DFT results

| crystal | symmetry | case | functional | remark | result | measured |
|---|---|---|---|---|---|---|
| MgP2 | Cmce | Te-for-P substitution (4-fold site), 1-in-24 replacement | HSE06 | - | theoretical maximum bandgap in the neighbourhood of the Fermi energy 0.961 eV; theoretical electronic gap between occupied and empty levels 0.000 eV | - |
| Cr | Im-3m | (311) surface, 6.4 Å film | HSE06 | doubtful: it includes the strain energy of another functional's geometry | E_surf 4.13 J m-2 | Cr (bcc, Im-3m): mean surface energy = 2.2 J/m² |
| TiNiAl2 | P3m1 | (11-20) surface, 9.8 Å film | vdW-DF-cx | - | electronic DOS in a window of about ±0.2 eV centered on the Fermi energy 0.808 states/eV per atom | - |
| LaPdZnGa2 | I-4m2 | (100) surface, 4.3 Å film | SevenNet-0 (machine-learned potential) | - | E_surf 0.85 J m-2 | - |
| La4RhPd | P4/mcc | - | r2SCAN+SOC | - | electronic DOS in a window of about ±0.4 eV centered on the Fermi energy 1.082 states/eV per atom | - |
| Hf2Ti2S5Se3 | Pm | neutral S vacancy (site 2 of 5), 24-atom cell, from the pure elements | SevenNet-0+D3(BJ) (machine-learned potential) | doubtful: the cell, or its vacuum, may be too small for this result | ΔEf 2.71 eV | - |
| Y5RhPd4(110) slab | P4/mmm | 7.3 Å thick film | r2SCAN | - | mean nearest-neighbour (NN) spacing 2.909 Å; vertical distance between the film's topmost and bottommost nuclei 4.972 Å; shortest interatomic contact 2.769 Å | - |
| Hf5In3 | P6_3/mcm | neutral Hf interstitial, In-rich case, periodic cell with 32 atoms | HSE06 | doubtful: it includes the strain energy of another functional's geometry | ΔEf 3.18 eV | - |
| Mn2Al5Ga | Cmmm | - | PBEsol | - | mean atomic volume 13.7 Å³/atom | - |
| Ta3NbS8 | Immm | - | MS1 | doubtful: it includes the strain energy of another functional's geometry | energy of mixing ΔE_mix (reference states: NbS2 and TaS2, both in space group P42/mnm) -2.696 meV/atom | - |
| HfPd2Ag | P4/mmm | - | HSE06 | - | electronic DOS in a window of about ±0.2 eV centered on the Fermi energy 0.253 states/eV per atom; mean magnitude of the group velocity on the Fermi surface 8.381 10⁵ m/s | - |
| FePd2Zn | - | (110) thin film, approx. thickness 8 Å, In instead of the outermost Zn | TM | doubtful | electronic DOS in a window of about ±0.2 eV centered on the Fermi energy 0.575 states/eV per atom; degree of spin polarisation around EF -52.11 % | - |